Relaxed structures from a DFT study of the reaction SiH2I2* → SiHI2* + H* on Co/Si-terminated CoSi(100) precovered with 8.5 Cl per nm²

They can include metastable forms and reference structures, such as a clean host or a free molecule. Learned potentials proposed many of the starting structures, and made any amorphous part.

A slab (Cl10Co48Si48), relaxed in rev-vdW-DF2 with the first 48 atoms held:
106
Lattice="12.4992 0 0 -3.1248 9.3744 0 0 0 25" pbc="T T F"
Co 0 2.219 6
Co 6.25 2.219 6
Co 3.125 5.344 6
Co 9.374 5.344 6
Co 0 8.469 6
Co 6.25 8.469 6
Si 0.983 0 6.055
Si 7.232 0 6.055
Si 4.107 3.125 6.055
Si 10.357 3.125 6.055
Si 0.983 6.25 6.055
Si 7.232 6.25 6.055
Si 4.687 0.58 6.874
Si 10.937 0.58 6.874
Co 2.468 1.562 6.929
Co 8.718 1.562 6.929
Si 1.562 3.704 6.874
Si 7.812 3.704 6.874
Co -0.657 4.687 6.929
Co 5.593 4.687 6.929
Si -1.562 6.829 6.874
Si 4.687 6.829 6.874
Co 2.468 7.812 6.929
Co 8.718 7.812 6.929
Co 4.687 2.468 8.21
Co 10.937 2.468 8.21
Co 1.562 5.593 8.21
Co 7.812 5.593 8.21
Co -1.562 8.718 8.21
Co 4.687 8.718 8.21
Si 0.58 1.562 8.264
Si 6.829 1.562 8.264
Si 3.704 4.687 8.264
Si 9.954 4.687 8.264
Si 0.58 7.812 8.264
Si 6.829 7.812 8.264
Co 5.344 0 9.139
Co 11.594 0 9.139
Si 3.125 0.983 9.084
Si 9.374 0.983 9.084
Co 2.219 3.125 9.139
Co 8.469 3.125 9.139
Si 0 4.107 9.084
Si 6.25 4.107 9.084
Co -0.906 6.25 9.139
Co 5.344 6.25 9.139
Si 3.125 7.232 9.084
Si 9.374 7.232 9.084
Co -0.003 2.207 10.436
Co 6.263 2.228 10.419
Co 3.155 5.34 10.405
Co 9.384 5.337 10.437
Co 0.011 8.473 10.398
Co 6.282 8.493 10.423
Si 0.985 0 10.479
Si 7.234 0.016 10.46
Si 4.113 3.116 10.482
Si 10.353 3.104 10.539
Si 0.989 6.241 10.452
Si 7.24 6.243 10.495
Si 4.683 0.548 11.313
Si 10.963 0.592 11.341
Co 2.494 1.546 11.321
Si 1.592 3.68 11.302
Si 7.803 3.686 11.347
Co -0.622 4.624 11.343
Co 5.613 4.652 11.348
Si -1.538 6.809 11.279
Si 4.717 6.776 11.295
Co 2.472 7.775 11.3
Co 8.743 1.553 11.416
Co 8.704 7.813 11.394
Co 1.628 5.623 12.516
Co 4.67 8.668 12.492
Co 4.672 2.448 12.578
Co 7.814 5.598 12.604
Co -1.553 8.723 12.556
Si 6.778 1.562 12.742
Si 0.557 7.832 12.74
Si 0.687 1.511 12.758
Co 11.006 2.467 12.765
Si 3.732 4.654 12.79
Si 9.959 4.676 12.775
Si 6.802 7.79 12.777
Co -0.885 6.183 13.367
Co 2.234 9.288 13.401
Si 9.324 0.742 13.548
Co 2.242 3.046 13.493
Co 8.437 3.101 13.53
Co 5.373 6.131 13.504
Si 3.232 7.122 13.501
Si 9.525 7.117 13.518
Co 11.564 0.012 13.555
Si 0.206 4.128 13.556
Si 3.232 0.888 13.745
Si 6.202 3.946 13.756
Cl 11.545 1.803 15.002
Cl 8.868 4.334 15.271
Cl -0.434 5.156 15.4
Cl 8.78 7.869 15.398
Cl 2.467 7.954 15.357
Cl 8.497 0.877 15.479
Cl 2.389 3.54 15.587
Cl 5.56 6.589 15.594
Cl 2.66 0.256 15.677
Cl 5.73 3.253 15.685
